Calculated properties

Q: What does r2SCAN+rVV10 give for the reaction O-SiH3* + H2O → O-SiH2(OH)* + H2 (co-reactant's ligand exchange; following O-H* + SiH3(NiPr2) → O-SiH3* + HNiPr2; the grafted Si is bonded to one O of the surface) on amorphous SiO2 with 4.1 OH per nm² (1.45 nm² cell) (remark: one patch of a glass that a learned potential made)?
A: The lower bound on the size of the imaginary frequency along the reaction coordinate at the TS is 918 cm^-1.